## CrCuS₂ (R-3m, No. 166), -3% uniaxial strain along [0001]
TPSS results
electron effective mass m*: 0.67 m_0